DFT results

Q: What does PBE give for CuPt-type In<sub>0.5</sub>Ga<sub>0.5</sub>P (+0.75% biaxial strain parallel to (0001))?
A: The average volume per atom is 23.9 Å³/atom.